Crystal; Space group; Theory; Result
K2Pd(CN)4; P2_1/c, monoclinic; DFT (r2SCAN); "mean Bader basin volume (K) 21.5 Å³; mean Bader basin volume (Pd) 21.4 Å³; mean Bader basin volume (C) 12.5 Å³; mean Bader basin volume (N) 24.2 Å³"
CsRb2Ag3Sb2; R-3m, rhombohedral; r²SCAN+rVV10; "mean Bader basin volume (Cs) 40.5 Å³; mean Bader basin volume (Rb) 28.4 Å³; mean Bader basin volume (Ag) 28.2 Å³; mean Bader basin volume (Sb) 43.6 Å³"
BaAg2Ga; R-3m; DFT (r2SCAN); "mean Bader basin volume (Ba) 30.9 Å³; mean Bader basin volume (Ag) 25.6 Å³; mean Bader basin volume (Ga) 24.2 Å³"
Ti3Bi; Cmcm, orthorhombic; DFT (r2SCAN); "mean Bader basin volume (Ti) 14.9 Å³; mean Bader basin volume (Bi) 30.5 Å³"
Sc2ZrNiAg2Al3; Amm2; DFT (r2SCAN); "mean Bader basin volume (Sc) 11.7 Å³; mean Bader basin volume (Zr) 15.9 Å³; mean Bader basin volume (Ni) 26.1 Å³; mean Bader basin volume (Ag) 28.1 Å³; mean Bader basin volume (Al) 12.8 Å³"
NiGe; P6_3/mmc, hexagonal; DFT (r2SCAN); "mean Bader basin volume (Ni) 12.1 Å³; mean Bader basin volume (Ge) 15.4 Å³"
MnRh2Ir; P4/mmm, tetragonal; DFT (r2SCAN); "mean Bader basin volume (Mn) 9.4 Å³; mean Bader basin volume (Rh) 14.4 Å³; mean Bader basin volume (Ir) 16.7 Å³"
Ba3MnSb2O9; C2/c, monoclinic; r²SCAN+U; "mean Bader basin volume (Ba) 23.1 Å³; mean Bader basin volume (Mn) 9.3 Å³; mean Bader basin volume (Sb) 9.0 Å³; mean Bader basin volume (O) 13.9 Å³"
La2MgZn4Ga3; P-4m2; DFT (r2SCAN); "mean Bader basin volume (La) 23.5 Å³; mean Bader basin volume (Mg) 7.3 Å³; mean Bader basin volume (Zn) 20.5 Å³; mean Bader basin volume (Ga) 21.7 Å³"
Ta6NiRh5; Immm, orthorhombic; DFT (r2SCAN); "mean Bader basin volume (Ta) 13.9 Å³; mean Bader basin volume (Ni) 13.5 Å³; mean Bader basin volume (Rh) 17.4 Å³"
Zr3AgN; Pm-3m, cubic; DFT (r2SCAN); "mean Bader basin volume (Zr) 16.1 Å³; mean Bader basin volume (Ag) 28.4 Å³; mean Bader basin volume (N) 12.4 Å³"
Rb2CaPuO6; Fm-3m, cubic; DFT (r2SCAN); "mean Bader basin volume (Rb) 22.9 Å³; mean Bader basin volume (Ca) 12.0 Å³; mean Bader basin volume (Pu) 12.2 Å³; mean Bader basin volume (O) 15.2 Å³"